DFT results

According to PBEsol ΔSCF on r²SCAN+rVV10 geometries, a C atom (bonded to 3 H and N; C-N 1.47 Å; one of 3 alike) of intact adsorbed Hf(NEtMe)4 on Ru(0001), with a quarter layer of O in hcp hollows (2×2) (coverage 0.57 per nm²) (remark: not checked against measurements) has a core-level C 1s binding-energy shift (relative to C bonded to 3 H and N in gaseous Hf(NEtMe)4, a mean over 4 such atoms, after adding the adsorbate-free surface's work function) of -0.40 eV.
At the HSE06 ΔSCF on r²SCAN+rVV10 geometries level, a C atom (in C8H26N4Zr; bonded to 3 H and N; one of 8 alike) of reacted Zr(NMe2)4 (turned into C8H26N4Zr (with H2 from the slab, on O)) on (101) face of alpha-cristobalite SiO2 carrying 4.9 hydroxyls per square nanometre as single silanols (at a coverage of 0.61/nm²) (remark: not checked against measurements; other products may be lower) shows a C 1s XPS binding-energy shift referenced to the 8-atom mean for C bonded to 3 H and N in gaseous Zr[N(CH3)2]4 of 0.47 eV.
According to PBEsol ΔSCF on r²SCAN+rVV10 geometries, a C atom (bonded to 3 H and Si; C-Si 1.87 Å) of intact adsorbed SiMe2Cl2 on hydroxylated m-HfO2(-111) with terminal and bridging OH coverages of 2.3 and 2.3 nm⁻² (at a coverage of 0.76/nm²) (remark: not checked against measurements; partly dissociated, with a bond stretched by over 18%; at best metastable, as a reacted form is lower) has a core-level C 1s binding-energy shift (relative to C bonded to 3 H and Si in gaseous SiMe2Cl2) of -1.27 eV.
According to PBEsol ΔSCF on r²SCAN+rVV10 geometries, a C atom (in a molecule with no bond to the surface; bonded to 2 H and 2 C) of intact adsorbed (2,4-dimethylpentadienyl)(ethylcyclopentadienyl)ruthenium on hydroxylated α-Al2O3(0001), with 15.3 bridging OH per nm² (coverage 0.73 per nm²) (remark: not checked against measurements) has a core-level C 1s binding-energy shift (relative to C bonded to 2 H and 2 C in gaseous Ru(EtCp)(dmpd)) of -0.80 eV.
At the r²SCAN ΔSCF on r²SCAN+rVV10 geometries level, a C atom (in a molecule with no bond to the surface; bonded to 3 H and N; one of 6 alike) of intact adsorbed SiH(NMe2)3 on β-Si3N4(0001) with 6.0 NH2 and 6.0 NH per nm² (coverage 0.67 per nm²) (remark: not checked against measurements) shows an EB(C 1s) − EB(C 1s, C bonded to 3 H and N in gas-phase SiH(NMe2)3) of -1.01 eV, a C 1s BE shift (initial-state only, vs. C bound to 3 H and N in (Me2N)3SiH gas) of -0.03 eV and a final-state component of the C 1s XPS shift relative to C with 3 H and N neighbors in gaseous tris(dimethylamino)silane of -0.98 eV.
According to PBEsol ΔSCF on r²SCAN geometries, a complex of substitutional Ti on the Si site and substitutional N on the C site in 4H-SiC (4H polytype, charge +1, on the C site with 4 Si at 1.88 to 1.90 Å and the Si site with 4 C at 1.88 to 1.89 Å, atom: C with 3 Si at 1.87 to 1.88 Å and 1 Ti at 1.98 Å, 2.0 Å from the defect) (remark: such values missed their lab check) has a C 1s BE shift referenced to the same crystallographic site in the pristine host of 0.03 eV and a ΔEB(C 1s) relative to the perfect-crystal C site average of 0.01 eV.
At the r²SCAN ΔSCF on r²SCAN+rVV10 geometries level, a C atom (bonded to 2 H, C and P) of intact adsorbed BuPO3H2 on OH-terminated anatase TiO2(001) (4.7 terminal OH nm⁻²) (at a coverage of 0.78/nm²) (remark: not checked against measurements; the real surface's full reconstruction is left out) shows a core-level C 1s binding-energy shift (relative to C bonded to 2 H, C and P in gaseous BuPO3H2) of -0.17 eV, an initial-state part of the C 1s shift (relative to C bonded to 2 H, C and P in gaseous BuPO3H2) of 0.81 eV and a final-state (screening) part of the C 1s shift (relative to C bonded to 2 H, C and P in gaseous BuPO3H2) of -0.98 eV.
At the HSE06 ΔSCF on r²SCAN+rVV10 geometries level, a C atom (bonded to 2 H, N and C; one of 3 alike) of intact adsorbed NEt3 on hydroxylated m-ZrO2(-111) at a bridging OH coverage of 4.5 nm⁻² (at a coverage of 0.75/nm²) (remark: not checked against measurements) shows a core-level C 1s binding-energy shift (relative to C bonded to 2 H, N and C in gaseous NEt3) of -0.66 eV.